Calculations on substitutional Re (Ir site) at the 1/2⟨110⟩ dislocation of 60° character in cubic iridium (Fm-3m, no. 225) (Burgers vector 1/2⟨110⟩, line along ⟨110⟩, glide plane (111), one defect per 8.1 Å of line) with PBEsol (remark: the same calculation in r2SCAN missed its lab check in other metals) yield a defect–dislocation binding energy, positive for attraction of 0.15 eV.